| Compound | Symmetry | Theory | Lowest optical phonon at the zone centre (negative if imaginary) [cm⁻¹] |
|---|---|---|---|
| SrTaN2 | R-3m | HISS | 117.2 |
| Y3B2 | R-3m | r2SCAN+D3(BJ) | 58.81 |